DFT results

| compound | symmetry | method | elastic constant C44 [GPa] | VRH Poisson's ratio | longitudinal sound velocity vl (polycrystalline) [km/s] | transverse elastic wave velocity in the polycrystal [km/s] | θD^el [K] |
|---|---|---|---|---|---|---|---|
| tetragonal Hf4PtCu | P4/mmm, no. 123 | SevenNet-0 (machine-learned potential) | 26.76 | 0.412 | 3.506 | 1.353 | 170.2 |